First-principles data

At the r2SCAN level, Be1 F1 H1 in I212121, no. 24 shows a lattice constant b of 4.510 Å, a lattice constant c of 6.799 Å, a density of 1.549 g/cm³, a mean distance to the nearest neighbour of 1.474 Å, a shortest distance from F to its first shell of neighbours of 1.548 Å and a longest distance from F to its first shell of neighbours of 1.548 Å.
At the SevenNet-0 (machine-learned potential) level, Co6 Ge1 Si2 Zn3 in Cmmm, no. 65 (-2% biaxial strain in the (001) plane) shows a volume of 11.5 Å³/atom.
According to HSE06, N2 Ta1 Ti1 in P-62m, no. 189 (remark: doubtful: it includes the strain energy of another functional's geometry) has a formation energy of -1.36 eV/atom.
According to HSE06+D3(BJ), ordered HfSe1.5Te0.5 in P3m1, no. 156 has a bulk modulus of 40 GPa.
At the HSE06+BSE level, Br2 Ca1 H4 O2 in C2/m, no. 12 shows a binding energy of the lowest direct exciton of 1.078 eV, an energy of the lowest bright exciton of 5.029 eV and a refractive index at 589 nm with excitons of 1.715.
At the PBEsol level, Cd2 O8 Sn3 in C2/m, no. 12 (at 4.5 GPa) shows a lowest optical phonon at the zone centre (negative if imaginary) of 99.48 cm⁻¹, a mean electronic relative permittivity of 4.440 and a long-wavelength refractive index (mean over directions) of 2.107.
According to r2SCAN+D3(BJ)-ATM+SOC, Cs1 Sc1 Se1 Te1 in R3m, no. 160 has a formation energy of -1.66 eV/atom.
At the SCAN level, Ag1 Sc2 Si2 in P4/mbm, no. 127 shows a volume of 17.6 Å³/atom.